## HgO [Imm2, No. 44]
DFT (LDA) results
computed band gap: 0.27 eV
lab value: HgO (montroydite, Pnma): band gap = 1.9 eV

## ordered Ga0.5Al0.5Sb [R3m, No. 160]
DFT-HSE06 results
computed band gap: 1.04 eV

## Rb4ZnPAs [R3m]
HSE06@PBE results
computed band gap: 1.28 eV

## BiAl3O6 [R3]
PBE0 results
computed band gap: 4.57 eV

## Sc2YAlN4 [C2/m, No. 12], constrained to the Sc2InAlN4 lattice
DFT-PBE results
computed band gap: 0.28 eV

## In3P2As [Imm2]
GW (G₀W₀@PBE) results
computed band gap: 0.73 eV

## ordered In0.75Al0.25N [P3m1, No. 156]
HSEsol results
computed band gap: 1.23 eV

## WMo2S6 [Cm, No. 8]
HSE06@PBE results
computed band gap: 1.30 eV

## GaAl2P3 [Cc], +2.4% biaxial strain in the (010) plane
DFT (LDA) results
computed band gap: 1.39 eV

## In4ISe2S [Cm, No. 8], under 1 GPa pressure
SCAN results
computed band gap: 0.00 eV

## TaMo2ReS8 [P2/m, No. 10], under 3 GPa pressure
DFT (LDA) results
computed band gap: 0.00 eV

## MoS2, two-dimensional (2D) nanosheet, -1.2% in-plane biaxial strain
DFT (LDA) results
computed band gap: 1.87 eV

## IrCoSi2 [P2_1, No. 4], under uniaxial strain of +1% in the [100] direction
DFT-PBEsol results
computed band gap: 0.00 eV

## ordered Si0.25Ge0.75O2 [C2, No. 5], under uniaxial strain of -1% in the [010] direction
DFT-HSE06 results
computed band gap: 5.80 eV

## cubic GaP
GW (G₀W₀@PBE) results
computed band gap: 2.15 eV
lab value: band gap = 2.24 eV (p-type)

## Mg4ZrN4 [P-43m, No. 215], biaxially strained by +0.5% in the (001) plane
rVV10 results
computed band gap: 2.38 eV